DFT results

MACE-MPA-0 (machine-learned potential) run on Sc6BiSb3Te2 (space group C2) finished: transverse speed of sound in a polycrystal = 2.572 km/s, elastic Debye temperature = 286.9 K
r2SCAN meta-GGA run on MgCdHg4S6 (space group Cm) finished: transverse speed of sound in a polycrystal = 1.608 km/s, elastic Debye temperature = 183.8 K